Simulation summary

r2SCAN+rVV10 gives a shorted parallel-plate capacitor made of (0001)-oriented WZ Al₀.₇₅Y₀.₂₅N and (111)-oriented, hafnium-terminated HfN electrodes (film thickness 8 cation planes, less abundant cation ordered in zigzag chains, rock-salt-structured HfN strained in-plane to match the film, atomically sharp interfaces, single-domain state) (remark: this method missed its lab check; includes any change in the interface's bonding) a change in the interfacial barrier EC − EF on ferroelectric switching (P away from minus toward the electrode) of -0.50 eV and an effective screening length λ_eff of -0.019 Å.

r2SCAN+rVV10 gives the Pd(001)/P4mm-PbZr₀.₅Ti₀.₅O₃(001)/Pd(001) junction in short circuit (17 cation planes thick, ending in PbO, ordered alloy, fcc Pd strained to fit the film, single domain, planes counted from the interface that the polarization points away from) (remark: not checked against measurements; an interface reacted) a layer-projected DOS at the Fermi energy, cation layer 13 of 0.00020 per eV per cation, a layer-projected DOS at the Fermi energy, cation layer 14 of 0.00079 per eV per cation, a layer-projected DOS at the Fermi energy, cation layer 15 of 0.0043 per eV per cation, a layer-projected DOS at the Fermi energy, cation layer 16 of 0.016 per eV per cation and a layer-projected DOS at the Fermi energy, cation layer 17 of 0.14 per eV per cation.

DD-PBE0 on HSE06 geometries predicts that the chromium interstitial in zinc-blende Si₀.₅Ge₀.₅ in F4̄3m (chemically ordered alloy, defect charge +1, total spin 5/2, approximate point group Td) has a N↑ − N↓ summed over all Cr atoms of 3.84 electrons, a N↑ − N↓ summed over all Ge atoms of 0.54 electrons and a N↑ − N↓ summed over all Si atoms of 0.62 electrons.

r2SCAN+rVV10 predicts that the ligand transfer F* + B(CH3)3 → CH3* + BF(CH3)2, which hands CH3 to a top Al atom (originally bonded to 3 O and 3 F) on α-Al₂O₃(0001) slab with a fluorinated surface holding 15.3 F per nm² (surface area of 1.37 nm² per cell) (remark: a surface atom is also pulled from its site; the product has a lower form) has a zero-point energy correction to the reaction energy, from separated reactants to separated products of -0.03 eV.

r2SCAN+rVV10 on rescaled rev-vdW-DF2 geometries gives substitutional Sc on one Al site 1.1 Å below the Al-terminated Al₃Ti(110) surface (remark: the same calculation in rev-vdW-DF2 missed its lab check on pure metals) a substitution energy of Sc for Al relative to bulk Sc and bulk Al of 0.54 eV and a segregation energy ΔE_seg referenced to a like site 4.0 Å beneath the surface (negative values favour this site) of -0.13 eV.

ωB97M-V//ωB97X-D3(BJ) predicts that the gas-phase dissociation LaCp2(SH)⁻ → LaCp(SH) + Cp⁻ (remark: not checked against measurements) has a dissociation energy at 0 K of 3.29 eV.

DD-PBE0 on HSE06 geometries gives nitrogen substituting for oxygen neighboring nitrogen substituting for oxygen in IGZO (InGaZnO₄) in P2/m (Ga and Zn ordered in rows, charge +1, spin 1/2, on the O site with 2 Ga and 2 Zn at a mean 1.99 Å and the O site with 2 Ga and 2 Zn at a mean 1.99 Å, about C2h symmetry, nucleus: N with 1 N at 1.39 Å, 1 Ga at 1.85 Å and 2 Zn at 2.27 to 2.29 Å, part of the defect and with the most spin, mean of 2 alike) (remark: the sign means little, as η is near 1) a ¹⁴N nuclear quadrupole coupling constant of -3.33 MHz.

HSE06 ΔSCF on r2SCAN+rVV10 geometries predicts that a surface O atom (bonded to Ti, and to Zr of the adsorbate; 0.3 Å above the adsorbate-free surface's top heavy atom) beside the adsorbed product of the step O-H* + Zr(NMe2)4 → O-Zr(NMe2)3* + HNMe2 on hydroxylated anatase TiO₂(001) slab with 4.7 terminally bound OH per nm² of surface (adsorbate coverage of 0.78 per nm²) (remark: its lab check passed, but had no case like this; the real surface's full reconstruction is left out; the product may have lower forms) has an O 1s core ionization energy (relative to the vacuum level of the surface with no adsorbate, calibrated using one experimental peak) of 535.29 eV and an O 1s BE shift from the substrate signal of -0.47 eV.

r2SCAN+rVV10 predicts that the reaction Sr-O + HCl → Sr-Cl + H-O of one molecule with one Sr-O bond in amorphous SrTiO3 (at one 2.5 Å bond picked as typical, with the attacked Sr bonded to 8 O, and the leaving O to 1 Ti and 3 Sr at angles of 94°, 106° and 114° to the bond, in the product) (remark: a learned potential made the glass; other bonds change too; the molecule falls apart with no barrier; the attacked bond doesn't fully break) has a distance between the attacked Sr and the leaving O of 2.85 Å, a Sr···Cl separation of the attacked centre and the guest molecule's Cl of 3.00 Å, a distance between the attacking molecule's chlorine and the transferring hydrogen of 2.14 Å and an O···H distance (leaving atom to transferred atom) of 0.98 Å.

ωB97M-V/SMD//B3LYP-D4 predicts that the intermediate in the aqueous cleavage of the Si-O bond of Si(OSiH3)(OH)2-OH (a cluster model of SiO2) by OH⁻ (3 further explicit waters, etchant at 1 mol/L, associative path; at this point: adduct) has a Wiberg bond index (WBI) for the Si-O bond to the departing group of 0.69, an IAO charge on the central Si atom of 1.86 e and a charge of the departing O atom in the intrinsic atomic orbital basis of -0.93 e.

rev-vdW-DF2 predicts that (CH3)2NNH2 adsorbed on Mo(110) precovered with 1.1 PhMe per nm² (in-plane cell area 1.75 nm²) (remark: this method missed its lab check on clean surfaces) has a binding energy to the surface (negative if bound) of -1.53 eV.

rev-vdW-DF2 predicts that the band of the antisymmetric Ru-C stretch of CH bonded to two C and Ru (mixed with the skeletal bend at CH bonded to two C and Ru; the higher in wavenumber of 2 such; 3 modes per cell) at the reacting site after the step Ru(EtCp)2 → C14H17Ru* + H* (Ru(EtCp)2 dissociates at a C-H bond of an ethyl's CH3) on bare (111)-oriented Ir (in-plane cell area of 1.0 nm²) (remark: such values missed their lab check in r2SCAN+rVV10; the product may have lower forms) has an intensity-weighted band center in the harmonic approximation of 439 cm-1.

rev-vdW-DF2 gives Al(CH3CH(CH2)CH3)3 adsorbed on Al/Ni-terminated NiAl(110) precovered with 1.2 acac per nm² (1.64 nm² cell, acac: acetylacetonate) (remark: this method missed its lab check on clean surfaces) a binding energy to the surface (negative if bound) of -1.31 eV.

r2SCAN predicts that cadmium telluride (CdTe) in F4̄3m (tensile axis ∥ [211], all other σij = 0) has a length of the most stretched Cd–Te bond at 22.5% tensile strain of 3.374 Å.

HSE06 on r2SCAN geometries predicts that an O atom (of a hydroxyl; neighbours Zn at 2.07 Å (which has 3 O), In at 2.24 Å (6 O), Zn at 2.25 Å (5 O); H at 0.966 Å; 0.97 Å from the defect) at interstitial H (charge -1; as a hydroxyl; nearest metals Zn at 2.6 Å, Zn at 2.7 Å, In at 2.7 Å, Ga at 3.0 Å and Zn at 3.2 Å) in In-Ga-Zn oxide (amorphous, 2:1:2 metal atomic ratio) (remark: such values missed their lab check; a learned potential made the glass; it may ionize in a larger cell; metals trap two of the electrons, and in HSE06 such forms are almost never as stable as charge +1; includes a lasting rearrangement of the glass) has a C_Q(¹⁷O) of -6.96 MHz and an electric field gradient asymmetry parameter of 0.66.

ωB97M-V/SMD//B3LYP-D4 with no outer waters gives [Ta(C₆H₄O₂)₂(OH)₂]⁻ in aqueous solution (distorted octahedral, singlet, ligand bound by 4 phenolic O; ligand, in any protonation state: catecholate) an IAO-derived charge on the tantalum atom of 1.97 e, a mean intrinsic atomic orbital charge per catecholate ligand of -1.08 e, an average IAO charge per hydroxide ligand of -0.40 e and an IAO charge on the most positive H of 0.414 e.

r2SCAN ΔSCF predicts that a Ga atom (with a share of the trapped electrons; neighbours O at 1.86, 1.88 and 1.94 Å; nearest metal Zn at 2.53 Å; 1.56 Å from the defect) at an O vacancy (charge 0; the missing O was bonded to 1 Ga and 3 Zn; nearest metals Ga at 1.6 Å, Zn at 1.7 Å, Zn at 1.9 Å, Zn at 2.4 Å and Zn at 3.4 Å) in In-Ga-Zn oxide (amorphous, 2:1:3 metal atomic ratio) (remark: not checked against measurements; a learned potential made the glass) has a Ga 2p chemical shift in binding energy, referenced to the average of all Ga sites in the defect-free film of -0.55 eV.

PBEsol + non-self-consistent spin-orbit coupling on rescaled r2SCAN geometries gives a free-standing 1.76 nm thick (100) film of Nb3Al in Pm-3n (13 atomic layers, both faces Al/Nb-terminated, 300 K, current along the less conductive in-plane <100> axis) (remark: not checked against measurements; functionals differ widely on its moments) a ballistic conductance per unit width for a Fermi level shift of -0.2 eV of 10.3 G₀/nm, a ballistic conductance per unit width for a Fermi level shift of -0.1 eV of 9.59 G₀/nm, a ballistic conductance per unit width for a Fermi level shift of +0.1 eV of 9.15 G₀/nm and a ballistic conductance per unit width for a Fermi level shift of +0.2 eV of 10.1 G₀/nm.

r2SCAN ΔSCF predicts that a Ga atom (with a share of the trapped electrons; neighbours O at 1.89, 1.95 and 1.98 Å; nearest metal Ga at 2.64 Å; 1.38 Å from the defect) at an O vacancy (charge 0; the missing O was bonded to 3 Ga; nearest metals Ga at 1.4 Å, Ga at 1.5 Å, Ga at 2.8 Å, Ga at 3.4 Å and Ga at 3.6 Å) in amorphous gallium zinc oxide with an atomic Ga:Zn ratio of 2:1 (remark: not checked against measurements; a learned potential made the glass; includes a lasting rearrangement of the glass) has a Ga 2p chemical shift in binding energy, referenced to the average of all Ga sites in the defect-free film of -0.12 eV.

r2SCAN predicts that an O atom (bonded to 1 In and 3 Zn; 2.31 Å from the defect) at an O vacancy with one H 2.3 Å away (charge -1; as H on metal; the missing O was bonded to 1 In and 4 Zn; the metals nearest to the vacant site are Zn at 1.5 Å, Zn at 1.7 Å, Zn at 2.0 Å, Zn at 2.4 Å and In at 2.4 Å) in amorphous indium zinc oxide with an atomic In:Zn ratio of 1:5 (remark: not checked against measurements; a learned potential made the glass; it may ionize in a larger cell; metals trap two of the electrons, and in HSE06 such forms are almost never as stable as charge +1; without the cell's charged background, about 0.2 eV higher per unit of positive charge; with the core hole its sign may differ) has an O 1s BE shift (initial state only) vs. mean O BE of the defect-free film of -0.50 eV and an initial-state O 1s core-level shift (CLS) from the same atom's binding energy in the pristine structure of -0.22 eV.

r2SCAN+rVV10 gives initially bare diamond(100), with symmetric dimers (2×1), after adsorbing 7.9 Cl per nm² (1.01 nm² cell) (remark: from a provisional projection; r2SCAN+rVV10's magnetism here may be an artefact) a mean Cl-C ICOHP for added chlorine bonded to 1 C of -8.85 eV and an average Cl–C ICOBI of added Cl atoms coordinated to 1 C of 0.99.

LAK on r2SCAN geometries predicts that AlN (P63mc) with Bi on 2.78% of the N sites (1.3×10²¹ cm⁻³) (periodic array of neutral dopants, at the undoped r2SCAN lattice, no spin-orbit coupling) (remark: not checked against measurements) has a calculated mean energy of the in-gap dopant band (VBM = 0) of 2.07 eV, a calculated minimum energy E_min of the impurity-derived gap states (vs. VBM) of 1.83 eV, a calculated upper edge of the in-gap impurity band relative to the VBM of 2.46 eV, an in-gap impurity band filling of 100 %, a fraction of the in-gap impurity band localized on Bi of 45 % and a weight of the in-gap impurity band on the neighbors of Bi of 14 %.

RPBE on r2SCAN geometries gives silver substituting for silicon in titanium silicon carbide (Ti₃SiC₂) in P6₃/mmc (remark: not checked against measurements) a solution energy of Ag relative to bulk Ag and bulk Si of 1.53 eV.

HSE06 gives O interstitial close to the Si(001)/Si₂N₂O interface (depth of 4.4 Å in amorphous Si₂N₂O from interface 1, 2 Si neighbor(s) in charge state 0, 3 Si neighbor(s) in charge state -2) (remark: one site in one model) a net spin magnetic moment in charge state -2 of 0.00 Bohr magnetons, a d(O–Si), shortest bond of the O atom, q = -2 of 1.647 Å and an IAO atomic charge of O for the defect in charge state -2 of -0.85 e.

HISS predicts that tantalum substituting for gallium in cubic gallium phosphide (total magnetic moment 1 μB for q = +1 and 2 μB for q = 0) (remark: such values missed their lab check) has a vertical optical emission energy, conduction band to defect, charge +1 before capture of 1.49 eV, an E_abs for electron photoemission to the conduction band from q = 0 (vertical) of 1.74 eV, a vertical emission energy for radiative hole capture at charge state 0 of 0.80 eV and a vertical photoionisation energy for hole release from charge state +1 of 1.05 eV.

r2SCAN+rVV10 gives the Pt(001)/P4mm-BaTiO₃(001)/Pt(001) junction in short circuit (17 cation monolayers, BaO terminal planes, fcc Pt electrodes at the film's in-plane lattice, atomically sharp monodomain model, top-interface terminating cations all swapped for Sr, P↑ (toward the top interface), planes indexed from the bottom) (remark: not checked against measurements) a mean Bader charge per cation in cation plane 13 of 1.56 e, a mean Bader charge per cation in cation plane 14 of 2.29 e, a mean Bader charge per cation in cation plane 15 of 1.56 e, a mean Bader charge per cation in cation plane 16 of 2.26 e and a mean Bader charge per cation in cation plane 17 of 1.58 e.

HISS gives near-interfacial V_O defect with one N atom added, a-HfO₂ on a-In₃GaZn₂O₈ (distance from interface 2 into the amorphous HfO₂: 0.0 Å) (remark: one site in one model; the glass itself may hold the carrier; a nearby site is lower; a lower state of another sort isn't counted; includes a wider rearrangement of the stack; the same calculation in HSE06 missed its lab check) a (+5/+4) charge transition level above the a-In₃GaZn₂O₈ VBM of 0.85 eV.

optB88-vdW on rev-vdW-DF2 geometries predicts that an ordered monolayer of the phosphonic acid C6H6F9O3P (R-PO(OH)2 → RPO3H* + H*, R = 1H,1H,2H,2H-perfluorohexyl, H* on a surface anion) on bare AlN(10-10) (remark: this kind of calculation missed its lab check; at one density or more, protons moved, so the layer isn't quite the equation's product) has a packing density with the lowest energy per molecule among 2.16, 2.59 and 3.24 of 3.24 molecules/nm².

ωB97M-V//r2SCAN+rVV10 gives clean InP(110) with adsorbed CHF₃ (molecular adsorption, coverage 0.68 nm⁻²) (remark: the same calculation in r2SCAN+rVV10 missed its lab check) a ΔE_ads (negative means binding) of -0.37 eV.

PBEsol ΔSCF on HSE06 geometries predicts that a Si atom (bonded to 3 O at 1.64 Å and 1 Si at 2.41 Å; 1.4 Å from the defect's centre; 2.6 Å into the amorphous SiO2 from the interface at the Si face (0001) of 4H-SiC) at an O vacancy (charge +2; 2.7 Å into the amorphous SiO2 from the interface at the Si face (0001) of 4H-SiC) in a stack of SiO2 on the polar faces of 4H-SiC (remark: atoms' shifts narrowly missed their lab check; one small model of the interface; the frozen core made Si's shifts 12% too large in test molecules; includes this model's interface dipole) has a final-state term of ΔBE(Si 2p) vs. avg. BE inside defect-free 4H-SiC of 0.96 eV.

DD-PBE0 on HSE06 geometries gives a gold substitutional neighboring the iron interstitial in c-silicon (charge 0, spin 3/2, about Cs symmetry, nucleus: Au with 4 Si at 2.33 to 2.47 Å and 1 Fe at 2.56 Å, part of the defect, 2.56 Å from the atom with the most spin) a N↑ − N↓ in the atom's Voronoi cell of 0.009 electrons.

DD-PBE0 on HSE06 geometries gives phosphorus substituting for silicon neighboring phosphorus substituting for silicon in zircon (ZrSiO₄) (charge +1, spin 1/2, about Cs symmetry, nucleus: Si with 4 O at 1.61 to 1.63 Å, 3.65 Å from the atom with the most spin, mean of 2 alike) (remark: this charge is never the stable one) a N↑ − N↓ in the atom's Voronoi cell of 0.005 electrons.